Computed values

NbWReS6, two-dimensional (2D) nanosheet, -1% uniaxial strain in its plane, at right angles to a shortest lattice vector / HSE06@PBE / ionization energy 5.96 eV
ZrSnS4, sheet, -0.5% biaxial strain in its plane / DFT-PBEsol / ionization energy 6.54 eV
WO2, two-dimensional (2D) nanosheet / DFT-PBE / ionization energy 6.39 eV
Zr3S4Se2, two-dimensional (2D) nanosheet / DFT-HSE06 / ionization energy 6.44 eV
CaHgCl4, two-dimensional (2D) nanosheet / DFT-PBE / ionization energy 7.76 eV
Sc2SeTe2, sheet / HSEsol / ionization energy 5.85 eV
WS2, sheet, +0.75% biaxial strain in its plane / DFT-r2SCAN / ionization energy 5.85 eV
SnPtS4, sheet, +2% biaxial strain in its plane / DFT-HSE06 / ionization energy 6.93 eV
WSSe, two-dimensional (2D) nanosheet / DFT-PBEsol (remark: doubtful) / ionization energy 5.10 eV
CdI2, two-dimensional (2D) nanosheet / DFT-PBEsol / ionization energy 6.30 eV
CrMoO6, two-dimensional (2D) nanosheet, -0.5% biaxial strain in its plane / DFT-PBEsol (remark: doubtful) / ionization energy 8.59 eV
Sn2Si4As3P3, two-dimensional (2D) nanosheet / DFT-PBE / ionization energy 5.50 eV
BiPS3, two-dimensional (2D) nanosheet / DFT (LDA) / ionization energy 6.13 eV
CaSn3O4, two-dimensional (2D) nanosheet / DFT-PBE (remark: doubtful) / ionization energy 3.66 eV
PtZrTiS6, two-dimensional (2D) nanosheet, +0.75% biaxial strain in its plane / RPBE / ionization energy 6.14 eV
GaAs, sheet / DFT-r2SCAN / ionization energy 5.40 eV
BiVBr6, two-dimensional (2D) nanosheet, +3% uniaxial strain along a shortest lattice vector, other dimensions held / DFT-HSE06 / ionization energy 7.50 eV
InSe, two-dimensional (2D) nanosheet / DFT-r2SCAN / ionization energy 6.22 eV
TlGaTe2, two-dimensional (2D) nanosheet / HSE06@PBE (remark: doubtful) / ionization energy 5.04 eV
ordered In0.75Ga0.25Te0.5Se0.5, two-dimensional (2D) nanosheet, -1% uniaxial strain in its plane, at right angles to a shortest lattice vector / SCAN (remark: doubtful) / ionization energy 5.84 eV
AlCl3, sheet, +2% biaxial strain in its plane / PBE0@PBE / ionization energy 9.41 eV
MnBiSbTe4, two-dimensional (2D) nanosheet / LAK / ionization energy 4.49 eV
ordered W0.5Mo0.5Te2, two-dimensional (2D) nanosheet / PBE0@PBE / ionization energy 5.28 eV
Hf4ZrS10, sheet, +3% uniaxial strain in its plane, at right angles to a shortest lattice vector / HSE06@PBE / ionization energy 6.82 eV
MnI2, two-dimensional (2D) nanosheet, on the lattice of CrI2 / DFT-PBE / ionization energy 5.33 eV
Zn2NBr, two-dimensional (2D) nanosheet, -2% biaxial strain in its plane / HSE06@PBE (remark: doubtful) / ionization energy 5.04 eV
InGaSSe, sheet, +1.5% biaxial strain in its plane / DFT-PBEsol / ionization energy 5.91 eV
ordered AlSe0.5S0.5, two-dimensional (2D) nanosheet, +6% biaxial strain in its plane / DFT-PBEsol / ionization energy 5.75 eV
ordered SnS1.5Se0.5, two-dimensional (2D) nanosheet, +3% biaxial strain in its plane / DFT-PBE (remark: doubtful) / ionization energy 6.33 eV
WTe2, two-dimensional (2D) nanosheet / DFT-PBE / ionization energy 4.69 eV
ZrPtS2Se2, sheet, +3% uniaxial strain in its plane, at right angles to a shortest lattice vector / DFT-PBE (remark: doubtful) / ionization energy 5.38 eV
InS, sheet, +6% biaxial strain in its plane / DFT-PBEsol / ionization energy 6.06 eV